{"formula": "H interstitial defect in a low-density amorphous InGaZnO4 network (5.24 g cm⁻³)", "case": "independent structural model 2 with 168 atoms", "xc": "HISS + transition-state theory with r2SCAN prefactors", "remark": "a learned potential made the glass; the activation energy is too high, to judge by measurements", "lg(D / cm² s⁻¹) at 100 °C for q = +1": -17.0, "lg(D / cm² s⁻¹) at 200 °C for q = +1": -13.9, "lg(D / cm² s⁻¹) at 300 °C for q = +1": -11.9, "lg(D / cm² s⁻¹) at 400 °C for q = +1": -10.5}
{"formula": "oxygen vacancy in amorphous indium–gallium–zinc oxide (In:Ga:Zn atomic ratio 1:3:2)", "case": "independent structural model 1 with 168 atoms", "xc": "HISS + transition-state theory with r2SCAN prefactors", "remark": "a learned potential made the glass; not checked against measurements; corrected for the glass's own relaxation", "lg(D / cm² s⁻¹) at 100 °C for q = +2": -26.0, "lg(D / cm² s⁻¹) at 200 °C for q = +2": -20.8, "lg(D / cm² s⁻¹) at 300 °C for q = +2": -17.4, "lg(D / cm² s⁻¹) at 400 °C for q = +2": -15.1}
{"formula": "oxygen vacancy in amorphous indium–gallium–zinc oxide (In:Ga:Zn atomic ratio 1:1:2)", "case": "average over samples", "xc": "DD-PBE0 + transition-state theory with r2SCAN prefactors", "remark": "a learned potential made the glass; not checked against measurements", "lg(D / cm² s⁻¹) at 100 °C for q = +2": -18.5, "lg(D / cm² s⁻¹) at 200 °C for q = +2": -14.8, "lg(D / cm² s⁻¹) at 300 °C for q = +2": -12.5, "lg(D / cm² s⁻¹) at 400 °C for q = +2": -10.9}
{"formula": "V_O in amorphous In-Ga-O (In:Ga = 1:2 at. ratio)", "case": "independent structural model 7 with 180 atoms", "xc": "HSE06 (relaxed in HSE06) + transition-state theory with r2SCAN prefactors", "remark": "a learned potential made the glass; not checked against measurements", "lg(D / cm² s⁻¹) at 100 °C for q = +2": -27.6, "lg(D / cm² s⁻¹) at 200 °C for q = +2": -21.9, "lg(D / cm² s⁻¹) at 300 °C for q = +2": -18.2, "lg(D / cm² s⁻¹) at 400 °C for q = +2": -15.6}
{"formula": "oxygen vacancy in amorphous indium–gallium–zinc oxide (In:Ga:Zn atomic ratio 10:1:1)", "case": "average over samples", "xc": "r2SCAN + transition-state theory", "remark": "a learned potential made the glass; not checked against measurements", "lg(D / cm² s⁻¹) at 100 °C for q = +2": -18.1, "lg(D / cm² s⁻¹) at 200 °C for q = +2": -14.8, "lg(D / cm² s⁻¹) at 300 °C for q = +2": -12.6, "lg(D / cm² s⁻¹) at 400 °C for q = +2": -11.1}
{"formula": "interstitial H in amorphous In-Ga-Zn oxide (In:Ga:Zn = 3:1:1)", "case": "mean over samples", "xc": "HSE06 + transition-state theory with r2SCAN prefactors", "remark": "a learned potential made the glass; the activation energy is too high, to judge by measurements", "lg(D / cm² s⁻¹) at 100 °C for q = +1": -18.5, "lg(D / cm² s⁻¹) at 200 °C for q = +1": -14.9, "lg(D / cm² s⁻¹) at 300 °C for q = +1": -12.5, "lg(D / cm² s⁻¹) at 400 °C for q = +1": -10.8}
{"formula": "interstitial hydrogen in amorphous Ga2O3", "case": "independent structural model 8 with 180 atoms", "xc": "HSE06 (relaxed in HSE06) + transition-state theory with r2SCAN prefactors", "remark": "a learned potential made the glass; the activation energy is too high, to judge by measurements", "log10 D_eff [cm²/s] (T = 100 °C, E_F = CBM, trapping at q = -1)": -19.1, "log10 D_eff [cm²/s] (T = 200 °C, E_F = CBM, trapping at q = -1)": -15.5, "log10 D_eff [cm²/s] (T = 300 °C, E_F = CBM, trapping at q = -1)": -13.1, "log10 D_eff [cm²/s] (T = 400 °C, E_F = CBM, trapping at q = -1)": -11.4}
{"formula": "interstitial hydrogen in amorphous gallium zinc oxide (Ga:Zn = 2:1)", "case": "independent structural model 8 with 168 atoms", "xc": "DD-PBE0 + transition-state theory with r2SCAN prefactors", "remark": "a learned potential made the glass; the activation energy is too high, to judge by measurements", "log10 D_eff [cm²/s] (T = 100 °C, E_F = CBM, trapping at q = -1)": -31.7, "log10 D_eff [cm²/s] (T = 200 °C, E_F = CBM, trapping at q = -1)": -25.3, "log10 D_eff [cm²/s] (T = 300 °C, E_F = CBM, trapping at q = -1)": -21.2, "log10 D_eff [cm²/s] (T = 400 °C, E_F = CBM, trapping at q = -1)": -18.3}
{"formula": "interstitial H in amorphous In-Zn oxide (In:Zn = 1:5)", "case": "150-atom sample no. 3", "xc": "r2SCAN + transition-state theory", "remark": "a learned potential made the glass; the activation energy is too high, to judge by measurements", "lg(D / cm² s⁻¹) at 100 °C for q = +1": -16.3, "lg(D / cm² s⁻¹) at 200 °C for q = +1": -13.1, "lg(D / cm² s⁻¹) at 300 °C for q = +1": -11.1, "lg(D / cm² s⁻¹) at 400 °C for q = +1": -9.7}
{"formula": "interstitial hydrogen in amorphous indium gallium oxide (In:Ga = 3:1)", "case": "independent structural model 1 with 180 atoms", "xc": "r2SCAN + transition-state theory", "remark": "a learned potential made the glass; the activation energy is too high, to judge by measurements", "lg(D / cm² s⁻¹) at 100 °C for q = +1": -19.1, "lg(D / cm² s⁻¹) at 200 °C for q = +1": -15.3, "lg(D / cm² s⁻¹) at 300 °C for q = +1": -12.8, "lg(D / cm² s⁻¹) at 400 °C for q = +1": -11.0}
{"formula": "interstitial H in amorphous In-Ga oxide (In:Ga = 1:1)", "case": "180-atom sample no. 1", "xc": "HSE06 + transition-state theory with r2SCAN prefactors", "remark": "a learned potential made the glass; the activation energy is too high, to judge by measurements", "lg(D / cm² s⁻¹) at 100 °C for q = +1": -20.3, "lg(D / cm² s⁻¹) at 200 °C for q = +1": -16.4, "lg(D / cm² s⁻¹) at 300 °C for q = +1": -13.7, "lg(D / cm² s⁻¹) at 400 °C for q = +1": -11.9}
{"formula": "H interstitial in 4:2:3 (In:Ga:Zn) amorphous In-Ga-Zn oxide", "case": "independent structural model 2 with 168 atoms", "xc": "r2SCAN + transition-state theory", "remark": "a learned potential made the glass; the activation energy is too high, to judge by measurements", "lg(D / cm² s⁻¹) at 100 °C for q = +1": -20.5, "lg(D / cm² s⁻¹) at 200 °C for q = +1": -16.3, "lg(D / cm² s⁻¹) at 300 °C for q = +1": -13.6, "lg(D / cm² s⁻¹) at 400 °C for q = +1": -11.7}
{"formula": "interstitial H in amorphous In-Zn oxide (In:Zn = 1:2)", "case": "mean over samples", "xc": "DD-PBE0 + transition-state theory with r2SCAN prefactors", "remark": "a learned potential made the glass; the activation energy is too high, to judge by measurements", "lg(D / cm² s⁻¹) at 100 °C for q = +1": -18.0, "lg(D / cm² s⁻¹) at 200 °C for q = +1": -14.4, "lg(D / cm² s⁻¹) at 300 °C for q = +1": -12.0, "lg(D / cm² s⁻¹) at 400 °C for q = +1": -10.4}
{"formula": "V_O in amorphous In-Zn-O (In:Zn = 5:1 at. ratio)", "case": "independent structural model 5 with 174 atoms", "xc": "HISS + transition-state theory with r2SCAN prefactors", "remark": "a learned potential made the glass; not checked against measurements; corrected for the glass's own relaxation", "lg(D / cm² s⁻¹) at 100 °C for q = +2": -17.1, "lg(D / cm² s⁻¹) at 200 °C for q = +2": -13.3, "lg(D / cm² s⁻¹) at 300 °C for q = +2": -11.0, "lg(D / cm² s⁻¹) at 400 °C for q = +2": -9.5}
{"formula": "H interstitial in 1:1:4 (In:Ga:Zn) amorphous In-Ga-Zn oxide", "case": "average over samples", "xc": "HSE06 + transition-state theory with r2SCAN prefactors", "remark": "a learned potential made the glass; the activation energy is too high, to judge by measurements", "lg(D / cm² s⁻¹) at 100 °C for q = +1": -16.9, "lg(D / cm² s⁻¹) at 200 °C for q = +1": -13.5, "lg(D / cm² s⁻¹) at 300 °C for q = +1": -11.4, "lg(D / cm² s⁻¹) at 400 °C for q = +1": -9.9}
{"formula": "oxygen vacancy in amorphous indium–gallium–zinc oxide (In:Ga:Zn atomic ratio 1:3:6)", "case": "independent structural model 2 with 154 atoms", "xc": "HISS + transition-state theory with r2SCAN prefactors", "remark": "a learned potential made the glass; not checked against measurements; corrected for the glass's own relaxation", "lg(D / cm² s⁻¹) at 100 °C for q = +2": -29.8, "lg(D / cm² s⁻¹) at 200 °C for q = +2": -23.4, "lg(D / cm² s⁻¹) at 300 °C for q = +2": -19.3, "lg(D / cm² s⁻¹) at 400 °C for q = +2": -16.4}